Relaxed structures from a DFT study of Co (P63/mmc); in shear on (11-22) along [-1-123]

They can include metastable forms, forms that only their symmetry keeps from distorting, and reference structures, such as a clean host or a free molecule. Many lattices were held, and may come from another functional.

The crystal (Co, net moment 3.1 μB), relaxed in PBEsol with its shear strain held at 1.4% and its other strains free:
{"group": "C2/c", "cell": {"a": 2.442, "b": 4.262, "c": 3.99, "beta": 90.47}, "sites": [["Co", "4e", 0, 0.3343, 0.25]]}

The crystal (Co, net moment 3.2 μB), relaxed in PBEsol with its shear strain held at 3.5% and its other strains free:
{"group": "C2/c", "cell": {"a": 2.422, "b": 4.269, "c": 4.021, "beta": 91.28}, "sites": [["Co", "4e", 0, 0.3356, 0.25]]}

The crystal (Co, net moment 3.2 μB), relaxed in PBEsol with its shear strain held at 7% and its other strains free:
{"group": "C2/c", "cell": {"a": 2.393, "b": 4.28, "c": 4.072, "beta": 92.91}, "sites": [["Co", "4e", 0, 0.3383, 0.25]]}

The crystal (Co, net moment 3.2 μB), relaxed in PBEsol with its shear strain held at 10.5% and its other strains free:
{"group": "C2/c", "cell": {"a": 2.374, "b": 4.293, "c": 4.119, "beta": 94.93}, "sites": [["Co", "4e", 0, 0.3422, 0.75]]}

The crystal (Co, net moment 3.2 μB), relaxed in PBEsol with its shear strain held at 17.5% and its other strains free:
{"group": "C2/c", "cell": {"a": 2.36, "b": 4.333, "c": 4.192, "beta": 100.14}, "sites": [["Co", "4e", 0, 0.3555, 0.25]]}

The crystal (Co, net moment 3.2 μB), relaxed in PBEsol with its shear strain held at 12.25% and its other strains free:
{"group": "C2/c", "cell": {"a": 2.367, "b": 4.3, "c": 4.141, "beta": 96.08}, "sites": [["Co", "4e", 0, 0.3445, 0.25]]}

The crystal (Co, net moment 3.2 μB), relaxed in PBEsol with its shear strain held at 15.75% and its other strains free:
{"group": "C2/c", "cell": {"a": 2.36, "b": 4.319, "c": 4.179, "beta": 98.64}, "sites": [["Co", "4e", 0, 0.3508, 0.25]]}

The crystal (Co, net moment 3.2 μB), relaxed in PBEsol with its shear strain held at 14.87% and its other strains free:
{"group": "C2/c", "cell": {"a": 2.361, "b": 4.313, "c": 4.171, "beta": 97.95}, "sites": [["Co", "4e", 0, 0.3488, 0.25]]}

The crystal (Co, net moment 3.2 μB), relaxed in PBEsol with its shear strain held at 14% and its other strains free:
{"group": "C2/c", "cell": {"a": 2.363, "b": 4.308, "c": 4.161, "beta": 97.31}, "sites": [["Co", "4e", 0, 0.3473, 0.25]]}

The crystal (Co, net moment 3.5 μB), relaxed in r2SCAN with its shear strain held at 1.4% and its other strains free:
{"group": "C2/c", "cell": {"a": 2.452, "b": 4.289, "c": 4.033, "beta": 90.44}, "sites": [["Co", "4e", 0, 0.3357, 0.25]]}

The crystal (Co, net moment 3.5 μB), relaxed in r2SCAN with its shear strain held at 3.5% and its other strains free:
{"group": "C2/c", "cell": {"a": 2.431, "b": 4.301, "c": 4.062, "beta": 91.32}, "sites": [["Co", "4e", 0, 0.3379, 0.25]]}

The crystal (Co, net moment 3.5 μB), relaxed in r2SCAN with its shear strain held at 7% and its other strains free:
{"group": "C2/c", "cell": {"a": 2.407, "b": 4.32, "c": 4.107, "beta": 93.27}, "sites": [["Co", "4e", 0, 0.3414, 0.25]]}

The crystal (Co, net moment 3.6 μB), relaxed in r2SCAN with its shear strain held at 10.5% and its other strains free:
{"group": "C2/c", "cell": {"a": 2.391, "b": 4.347, "c": 4.147, "beta": 95.6}, "sites": [["Co", "4e", 0, 0.3464, 0.75]]}

The crystal (Co, net moment 3.6 μB), relaxed in r2SCAN with its shear strain held at 14% and its other strains free:
{"group": "C2/c", "cell": {"a": 2.384, "b": 4.379, "c": 4.182, "beta": 98.3}, "sites": [["Co", "4e", 0, 0.3529, 0.75]]}

The crystal (Co, net moment 3.6 μB), relaxed in r2SCAN with its shear strain held at 8.75% and its other strains free:
{"group": "C2/c", "cell": {"a": 2.398, "b": 4.331, "c": 4.128, "beta": 94.37}, "sites": [["Co", "4e", 0, 0.3434, 0.75]]}

The crystal (Co, net moment 3.3 μB), relaxed in RPBE with its shear strain held at 1.4% and its other strains free:
{"group": "C2/c", "cell": {"a": 2.5, "b": 4.365, "c": 4.092, "beta": 90.47}, "sites": [["Co", "4e", 0, 0.3344, 0.75]]}

The crystal (Co, net moment 3.3 μB), relaxed in RPBE with its shear strain held at 3.5% and its other strains free:
{"group": "C2/c", "cell": {"a": 2.479, "b": 4.373, "c": 4.124, "beta": 91.29}, "sites": [["Co", "4e", 0, 0.3359, 0.75]]}

The crystal (Co, net moment 3.3 μB), relaxed in RPBE with its shear strain held at 7% and its other strains free:
{"group": "C2/c", "cell": {"a": 2.451, "b": 4.387, "c": 4.175, "beta": 92.97}, "sites": [["Co", "4e", 0, 0.339, 0.25]]}

The crystal (Co, net moment 3.3 μB), relaxed in RPBE with its shear strain held at 10.5% and its other strains free:
{"group": "C2/c", "cell": {"a": 2.432, "b": 4.401, "c": 4.222, "beta": 95.04}, "sites": [["Co", "4e", 0, 0.3428, 0.25]]}

The crystal (Co, net moment 3.4 μB), relaxed in RPBE with its shear strain held at 14% and its other strains free:
{"group": "C2/c", "cell": {"a": 2.42, "b": 4.422, "c": 4.262, "beta": 97.47}, "sites": [["Co", "4e", 0, 0.348, 0.25]]}

The crystal (Co, net moment 3.4 μB), relaxed in RPBE with its shear strain held at 17.5% and its other strains free:
{"group": "C2/c", "cell": {"a": 2.418, "b": 4.451, "c": 4.293, "beta": 100.34}, "sites": [["Co", "4e", 0, 0.3558, 0.25]]}

The crystal (Co, net moment 3.4 μB), relaxed in RPBE with its shear strain held at 12.25% and its other strains free:
{"group": "C2/c", "cell": {"a": 2.425, "b": 4.41, "c": 4.243, "beta": 96.21}, "sites": [["Co", "4e", 0, 0.345, 0.75]]}
